Crystal	Symmetry	Functional	Volume [Å³ per atom]
nickel tin tantalum oxide NiSnTa2O8	#12	LDA	12.9
SrMnZnSb2	Pnma	PBE	26.9